{"formula": "CsRbCdHgSb₂", "sg": "P3m1", "case": "neutral H interstitial (Hᵢ), 24-atom simulation cell, with respect to the elemental phases", "xc": "PBEsol", "formation enthalpy [eV]": 0.8}
{"formula": "La₄Ir₃Cu", "sg": "Pmm2", "case": "neutral La-on-Ir antisite defect (La(Ir)) (site 1 of 3), 32-atom simulation cell, with respect to the elemental phases", "xc": "PBEsol", "formation enthalpy [eV]": 1.1}